r²SCAN gives HfTa$_2$P (#63) a reflectivity for light of wavelength 450 nm of 49 %, a reflectivity for light of wavelength 550 nm of 49 %, a reflectivity for light of wavelength 633 nm of 53 % and a reflectivity for light of wavelength 650 nm of 53 %.
r²SCAN predicts that Ti$_2$CAs (#194) has a reflectivity for light of wavelength 450 nm of 44 %, a reflectivity for light of wavelength 550 nm of 45 %, a reflectivity for light of wavelength 633 nm of 47 % and a reflectivity for light of wavelength 650 nm of 48 %.
r²SCAN predicts that MnRh$_2$As (#71) has a reflectivity for light of wavelength 450 nm of 51 %, a reflectivity for light of wavelength 550 nm of 50 %, a reflectivity for light of wavelength 633 nm of 51 % and a reflectivity for light of wavelength 650 nm of 50 %.
r²SCAN gives CaRh$_6$Sb$_3$As (#187) a reflectivity for light of wavelength 450 nm of 49 %, a reflectivity for light of wavelength 550 nm of 52 %, a reflectivity for light of wavelength 633 nm of 49 % and a reflectivity for light of wavelength 650 nm of 49 %.
r²SCAN gives Y$_2$NiPd (#11) a reflectivity for light of wavelength 450 nm of 53 %, a reflectivity for light of wavelength 550 nm of 53 %, a reflectivity for light of wavelength 633 nm of 57 % and a reflectivity for light of wavelength 650 nm of 58 %.
r²SCAN gives La$_2$Ag$_3$In$_4$Ga (#115) a reflectivity for light of wavelength 450 nm of 53 %, a reflectivity for light of wavelength 550 nm of 54 %, a reflectivity for light of wavelength 633 nm of 55 % and a reflectivity for light of wavelength 650 nm of 56 %.
r²SCAN predicts that B2 AuZn has a reflectivity for light of wavelength 450 nm of 66 %, a reflectivity for light of wavelength 550 nm of 65 %, a reflectivity for light of wavelength 633 nm of 69 % and a reflectivity for light of wavelength 650 nm of 73 %.
r²SCAN predicts that CaPd$_3$Sb$_2$ (#12) has a reflectivity for light of wavelength 450 nm of 38 %, a reflectivity for light of wavelength 550 nm of 44 %, a reflectivity for light of wavelength 633 nm of 53 % and a reflectivity for light of wavelength 650 nm of 55 %.